First-principles data

Within WC, tetragonal TiCu₂Pt₂ (I4/mmm) is found to have a calculated E_gap of 0.0 eV.
Within WC, trigonal YCu₃As₂ (P3̄m1) (cell parameters taken from YCu₃P₂) is found to have a density of states within about 0.2 eV of the Fermi energy of 0.091 states/eV per atom.
rhombohedral ScNaTe₂ (R3m) (cell parameters taken from ScAgTe₂) was studied in B1WC, where its calculated minimum direct band gap equals 2.393 eV.
Li2LaAlTe4 (P2/m) was studied in r²SCAN+D3(BJ) (remark: doubtful), where its average high-frequency dielectric constant equals 8.923 and its direction-averaged n(0) equals 2.987.
Within spline MEAM (force field), cubic tungsten (W) (Pm3̄n) (remark: without LO-TO splitting) is found to have a highest Γ-point phonon frequency of 244 cm⁻¹.
Within r²SCAN+rVV10, cubic ordered In₀.₇₅Al₀.₂₅N (P4̄3m) (ε_biax = +2% in the (001) plane) is found to have a strain energy of 5.538 meV atom⁻¹ and a direction-averaged in-plane stress σip (positive for tension) of 3.145 GPa.
Within HISS, rhombohedral LaLuS₂ (R3̄m) is found to have a density of states within about 0.2 eV of the Fermi energy of 0.296 states/eV per atom and an average Fermi velocity of 7.253 10⁵ m/s.
monoclinic AgHg₂TlSe₂S₂ (Cm) was studied in MS0, where its average volume per atom equals 27 A^3/atom.
In4SiGe3O14 (R-3m) was studied in r2SCAN meta-GGA (remark: doubtful), where its harmonic average of the effective mass of holes over crystal directions equals 4.682 m₀.
Within r²SCAN+D3(BJ), triclinic C₄F₁₂P₂ (P1̄) is found to have a ΔEf of -1.5 eV/atom.
Within GLLB-SC, hexagonal ScAlCO (P6₃mc) (under uniaxial strain of -0.8% in the [11̄00] direction) is found to have a calculated E_gap of 2.4 eV.
Within r2SCAN meta-GGA, monoclinic CuAl₂Se₃Cl (Cm) (remark: without LO-TO splitting) is found to have a highest Γ-point phonon frequency of 471 cm⁻¹.